At the r²SCAN level, BaPdRhGe2 in F222 shows a volume of 22 Å³/atom.